DFT results

formula & space group & system & theory & result & lab value \\
\hline
tetragonal ThZn$_{12}$ & I4/mmm & - & DFT (r2SCAN) & volumetric mass density 8.35 g/cc; E$_{compound}$ − E$_{competing}$ phases 14 meV per atom; cohesive energy per atom 2.00 eV per atom; D(E$_F$) 0.25 per eV per atom & - \\
cubic Os$_3$Ir & Fm-3m & - & DFT (r2SCAN) & volumetric mass density 21.73 g/cc; E$_{compound}$ − E$_{competing}$ phases 879 meV per atom; cohesive energy per atom 7.00 eV per atom; D(E$_F$) 1.36 per eV per atom & - \\
hexagonal LaNiAs & P6$_3$/mmc & - & r²SCAN+rVV10 & volumetric mass density 7.43 g/cc; E$_{compound}$ − E$_{competing}$ phases 36 meV per atom; cohesive energy per atom 5.25 eV per atom; D(E$_F$) 0.30 per eV per atom & - \\
monoclinic Zn$_2$BeTe$_3$ & Cc & - & r²SCAN+rVV10 & volumetric mass density 5.55 g/cc; E$_{compound}$ − E$_{competing}$ phases 7 meV per atom; cohesive energy per atom 2.96 eV per atom & - \\
orthorhombic ReP$_3$ & Pnma & - & r²SCAN+rVV10 & volumetric mass density 7.52 g/cc; E$_{compound}$ − E$_{competing}$ phases 11 meV per atom; cohesive energy per atom 5.04 eV per atom & ReP3 (phase not stated): density = 7.3 g/cm³ (pycnometer) \\
tetragonal DyScTe & P4/nmm & - & DFT (r2SCAN) & volumetric mass density 7.41 g/cc; E$_{compound}$ − E$_{competing}$ phases 10 meV per atom; D(E$_F$) 0.45 per eV per atom & - \\
monoclinic Tc$_2$P$_3$ & C2/m & - & DFT (r2SCAN) & volumetric mass density 6.69 g/cc; E$_{compound}$ − E$_{competing}$ phases -6 meV per atom; cohesive energy per atom 5.13 eV per atom; D(E$_F$) 0.27 per eV per atom & - \\
orthorhombic Ti$_2$Ir$_3$Si$_4$ & Cmce & - & DFT (r2SCAN) & volumetric mass density 10.08 g/cc; E$_{compound}$ − E$_{competing}$ phases 95 meV per atom; cohesive energy per atom 6.31 eV per atom; D(E$_F$) 0.26 per eV per atom & - \\
rhombohedral SrGe(BO$_3$)$_2$ & R-3 & - & DFT (r2SCAN) & volumetric mass density 4.25 g/cc; E$_{compound}$ − E$_{competing}$ phases 6 meV per atom; cohesive energy per atom 6.07 eV per atom & - \\
hexagonal LaMg$_6$Zn$_4$ & P-6m2 & - & DFT (r2SCAN) & volumetric mass density 4.04 g/cc; E$_{compound}$ − E$_{competing}$ phases 12 meV per atom; cohesive energy per atom 2.01 eV per atom; D(E$_F$) 0.26 per eV per atom & - \\
Y2TeS2 & P-3m1 & no spin & r²SCAN+rVV10 & volumetric mass density 4.66 g/cc; cohesive energy per atom 5.63 eV per atom & - \\
cubic In$_7$CrSi$_4$F$_{24}$ & P-43m & - & PBE0 & volumetric mass density 3.83 g/cc; E$_{compound}$ − E$_{competing}$ phases 76 meV per atom & - \\
rhombohedral CaZnTeS & R3m & - & r²SCAN+rVV10 & volumetric mass density 3.69 g/cc; E$_{compound}$ − E$_{competing}$ phases 211 meV per atom; cohesive energy per atom 3.67 eV per atom & - \\
tetragonal Ba$_2$InO$_4$ & I4/mmm & - & DFT (r2SCAN) & volumetric mass density 6.35 g/cc; E$_{compound}$ − E$_{competing}$ phases 64 meV per atom; cohesive energy per atom 4.83 eV per atom; D(E$_F$) 0.36 per eV per atom & - \\
defect stannite zinc gallium selenide & - & - & DFT (r2SCAN) & volumetric mass density 5.14 g/cc; E$_{compound}$ − E$_{competing}$ phases 8 meV per atom; cohesive energy per atom 3.23 eV per atom & ZnGa2Se4 (phase not stated): density = 5.21 g/cm³ (structure assignment uncertain) \\
AgSn2As3 & Cc & - & r²SCAN+rVV10 & volumetric mass density 5.75 g/cc; E$_{compound}$ − E$_{competing}$ phases 39 meV per atom; cohesive energy per atom 3.22 eV per atom; D(E$_F$) 0.01 per eV per atom & - \\